Simulation summary

## Hf1 Li3 Na5 O6 (space group R3)
PBEsol results
remark: doubtful: the cell and its end members may not have kept one structure
enthalpy of mixing ΔH_mix from the R-3 end members Li8HfO6 and Na8HfO6: 7.897 meV/atom